{"formula": "product complex of the gas-phase protolysis Hf(N(CH3)2)3Cp + HCOOH → Hf(N(CH3)2)3(HCOO) + CpH", "case": "spin singlet", "xc": "ωB97X-D3(BJ)", "distance between the Hf and C atoms whose bond is broken in the reaction [Å]": 3.22, "Mayer bond order of the Hf–C bond broken in the reaction": 0.20, "distance between the H and O atoms whose bond is broken in the reaction [Å]": 2.66, "Mayer bond order of the H–O bond broken in the reaction": 0.00, "Hf–O distance (bond formed in the reaction) [Å]": 2.26, "Mayer bond order of the new Hf–O bond made by the reaction": 0.95}